DFT results

hydrogen–iodine neutral-atom pair in isolation, lowest electronic state found; scalar-relativistic r²SCAN; HOMO eigenvalue at an interatomic distance of 1.2 Å: -7.22 eV; HOMO eigenvalue at an interatomic distance of 1.3 Å: -7.18 eV
silicon–mercury neutral-atom pair in isolation, lowest electronic state found; scalar-relativistic r²SCAN; HOMO eigenvalue at an interatomic distance of 2 Å: -4.95 eV; HOMO eigenvalue at an interatomic distance of 2.2 Å: -4.84 eV; HOMO eigenvalue at an interatomic distance of 2.4 Å: -4.76 eV
beryllium–xenon neutral-atom pair in isolation, lowest electronic state found; scalar-relativistic r²SCAN; HOMO eigenvalue at an interatomic distance of 0.125 Å: -2.17 eV; HOMO eigenvalue at an interatomic distance of 0.15 Å: -2.38 eV; HOMO eigenvalue at an interatomic distance of 0.2 Å: -1.13 eV; HOMO eigenvalue at an interatomic distance of 0.25 Å: -1.43 eV; HOMO eigenvalue at an interatomic distance of 0.3 Å: -1.31 eV; HOMO eigenvalue at an interatomic distance of 0.35 Å: -2.50 eV
nitrogen–nickel neutral-atom pair in isolation, lowest electronic state found; scalar-relativistic r²SCAN; HOMO eigenvalue at an interatomic distance of 0.4 Å: -5.87 eV; HOMO eigenvalue at an interatomic distance of 0.45 Å: -6.01 eV; HOMO eigenvalue at an interatomic distance of 0.5 Å: -5.33 eV; HOMO eigenvalue at an interatomic distance of 0.6 Å: -5.17 eV; HOMO eigenvalue at an interatomic distance of 0.7 Å: -5.13 eV; HOMO eigenvalue at an interatomic distance of 0.8 Å: -5.12 eV
rubidium–xenon neutral-atom pair in isolation, lowest electronic state found; scalar-relativistic r²SCAN; HOMO eigenvalue at an interatomic distance of 2.2 Å: -2.32 eV; HOMO eigenvalue at an interatomic distance of 2.4 Å: -2.28 eV; HOMO eigenvalue at an interatomic distance of 2.6 Å: -2.26 eV; HOMO eigenvalue at an interatomic distance of 2.8 Å: -2.25 eV; HOMO eigenvalue at an interatomic distance of 3 Å: -2.26 eV; HOMO eigenvalue at an interatomic distance of 3.25 Å: -2.28 eV
sulfur–yttrium neutral-atom pair in isolation, lowest electronic state found; scalar-relativistic r²SCAN; HOMO eigenvalue at an interatomic distance of 0.5 Å: -4.27 eV; HOMO eigenvalue at an interatomic distance of 0.6 Å: -4.04 eV; HOMO eigenvalue at an interatomic distance of 0.7 Å: -4.43 eV; HOMO eigenvalue at an interatomic distance of 0.8 Å: -4.24 eV; HOMO eigenvalue at an interatomic distance of 0.9 Å: -2.86 eV; HOMO eigenvalue at an interatomic distance of 1 Å: -3.31 eV
nitrogen–iodine neutral-atom pair in isolation, lowest electronic state found; scalar-relativistic r²SCAN; HOMO eigenvalue at an interatomic distance of 1.8 Å: -6.31 eV; HOMO eigenvalue at an interatomic distance of 2 Å: -6.78 eV
nitrogen–manganese neutral-atom pair in isolation, lowest electronic state found; scalar-relativistic r²SCAN; HOMO eigenvalue at an interatomic distance of 0.9 Å: -3.52 eV; HOMO eigenvalue at an interatomic distance of 1 Å: -3.81 eV; HOMO eigenvalue at an interatomic distance of 1.1 Å: -3.82 eV; HOMO eigenvalue at an interatomic distance of 1.2 Å: -3.91 eV; HOMO eigenvalue at an interatomic distance of 1.3 Å: -3.98 eV; HOMO eigenvalue at an interatomic distance of 1.4 Å: -4.41 eV
neon–cesium neutral-atom pair in isolation, lowest electronic state found; scalar-relativistic r²SCAN; HOMO eigenvalue at an interatomic distance of 0.2 Å: -2.90 eV; HOMO eigenvalue at an interatomic distance of 0.25 Å: -3.54 eV; HOMO eigenvalue at an interatomic distance of 0.3 Å: -3.61 eV; HOMO eigenvalue at an interatomic distance of 0.4 Å: -1.87 eV; HOMO eigenvalue at an interatomic distance of 0.45 Å: -2.04 eV; HOMO eigenvalue at an interatomic distance of 0.5 Å: -2.98 eV
single gas-phase pair of neutral Ge atoms, lowest electronic state found; scalar-relativistic r²SCAN; HOMO eigenvalue at an interatomic distance of 2 Å: -5.32 eV
neon–osmium neutral-atom pair in isolation, lowest electronic state found; scalar-relativistic r²SCAN; HOMO eigenvalue at an interatomic distance of 2 Å: -4.64 eV; HOMO eigenvalue at an interatomic distance of 2.2 Å: -4.67 eV; HOMO eigenvalue at an interatomic distance of 2.4 Å: -4.74 eV; HOMO eigenvalue at an interatomic distance of 2.6 Å: -4.81 eV; HOMO eigenvalue at an interatomic distance of 2.8 Å: -4.88 eV; HOMO eigenvalue at an interatomic distance of 3 Å: -4.93 eV
gallium–silver neutral-atom pair in isolation, lowest electronic state found; scalar-relativistic r²SCAN; HOMO eigenvalue at an interatomic distance of 1.3 Å: -4.05 eV; HOMO eigenvalue at an interatomic distance of 1.4 Å: -4.13 eV; HOMO eigenvalue at an interatomic distance of 1.5 Å: -4.22 eV; HOMO eigenvalue at an interatomic distance of 1.6 Å: -4.30 eV; HOMO eigenvalue at an interatomic distance of 1.8 Å: -4.41 eV; HOMO eigenvalue at an interatomic distance of 2 Å: -4.48 eV
an isolated pair of neutral Pd and Sb atoms, lowest electronic state found; scalar-relativistic r²SCAN; HOMO eigenvalue at an interatomic distance of 0.35 Å: -3.18 eV; HOMO eigenvalue at an interatomic distance of 0.4 Å: -4.83 eV; HOMO eigenvalue at an interatomic distance of 0.45 Å: -4.18 eV; HOMO eigenvalue at an interatomic distance of 0.5 Å: -5.31 eV; HOMO eigenvalue at an interatomic distance of 0.6 Å: -4.63 eV; HOMO eigenvalue at an interatomic distance of 0.7 Å: -3.20 eV
silver–platinum neutral-atom pair in isolation, lowest electronic state found; scalar-relativistic r²SCAN; HOMO eigenvalue at an interatomic distance of 1.5 Å: -4.64 eV; HOMO eigenvalue at an interatomic distance of 1.6 Å: -4.72 eV; HOMO eigenvalue at an interatomic distance of 1.8 Å: -5.02 eV; HOMO eigenvalue at an interatomic distance of 2 Å: -5.05 eV; HOMO eigenvalue at an interatomic distance of 2.2 Å: -4.87 eV; HOMO eigenvalue at an interatomic distance of 2.4 Å: -5.08 eV
niobium–lutetium neutral-atom pair in isolation, lowest electronic state found; scalar-relativistic r²SCAN; HOMO eigenvalue at an interatomic distance of 0.8 Å: -5.18 eV; HOMO eigenvalue at an interatomic distance of 0.9 Å: -4.91 eV; HOMO eigenvalue at an interatomic distance of 1 Å: -4.62 eV; HOMO eigenvalue at an interatomic distance of 1.1 Å: -4.45 eV; HOMO eigenvalue at an interatomic distance of 1.2 Å: -3.75 eV; HOMO eigenvalue at an interatomic distance of 1.3 Å: -3.32 eV
calcium–indium neutral-atom pair in isolation, lowest electronic state found; scalar-relativistic r²SCAN; HOMO eigenvalue at an interatomic distance of 1.2 Å: -2.51 eV; HOMO eigenvalue at an interatomic distance of 1.3 Å: -3.01 eV; HOMO eigenvalue at an interatomic distance of 1.4 Å: -2.88 eV; HOMO eigenvalue at an interatomic distance of 1.5 Å: -3.53 eV; HOMO eigenvalue at an interatomic distance of 1.6 Å: -3.53 eV; HOMO eigenvalue at an interatomic distance of 1.8 Å: -3.54 eV